DFT results

* WSeTe, nanosheet, isotropic in-plane strain of -1.2%: r2SCAN+rVV10 electron affinity 3.46 eV
* germanium selenide, nanosheet, isotropic in-plane strain of +1.6%: HSE06@PBE electron affinity 3.27 eV
* antimony trioxide, nanosheet: r2SCAN electron affinity 1.97 eV
* Ge2SeTe, nanosheet, in-plane uniaxial ε = +1%, ⊥ shortest lattice translation: rev-vdW-DF2 electron affinity 3.91 eV
* MoO3, sheet: vdW-DF electron affinity 6.59 eV
* Bi3SbSe6, nanosheet, ΔL/L0 = +2% along the in-plane direction orthogonal to a shortest lattice vector, other dimensions clamped: rSCAN (remark: doubtful) electron affinity 5.17 eV
* VSeTe, nanosheet: PBEsol electron affinity 5.17 eV
* In4Te2SeS, nanosheet: PBEsol electron affinity 4.11 eV
* InB2N3, nanosheet, in-plane uniaxial ε = +1.5%, ⊥ shortest lattice translation: LDA electron affinity 2.24 eV
* MoSSe, nanosheet, isotropic in-plane strain of +1%: HSE06@PBE (remark: doubtful) electron affinity 3.54 eV
* BiGe2SbS5, nanosheet: PBEsol (remark: doubtful) electron affinity 5.00 eV
* zirconium disulfide, nanosheet: HSE06@PBE electron affinity 4.81 eV
* HfZrSe4, sheet: HSE06@PBE electron affinity 4.70 eV
* GaN, sheet: rSCAN electron affinity 3.15 eV
* Cu2TeS4, sheet: PBEsol electron affinity 5.22 eV
* platinum disulfide, nanosheet: HSE06@PBE electron affinity 4.34 eV
* MoSeTe, sheet: HSE06@PBE (remark: doubtful) electron affinity 3.75 eV
* BiSbSe3, nanosheet: r2SCAN electron affinity 4.91 eV
* CdPSe3, nanosheet, isotropic in-plane strain of +4%: r2SCAN electron affinity 4.73 eV
* Bi4S3Te3, nanosheet: PBEsol electron affinity 5.08 eV
* CdZn3O4, nanosheet: HSE06 (remark: doubtful) electron affinity 3.82 eV
* GeBi2Te4, nanosheet, uniaxially strained by -1% along a shortest lattice vector: PBE (remark: doubtful) electron affinity 4.26 eV
* In2SeS, nanosheet, in-plane uniaxial ε = +2%, ⊥ shortest lattice translation: PBEsol+D3 electron affinity 4.41 eV
* germanium monoxide, nanosheet: PBEsol electron affinity 3.50 eV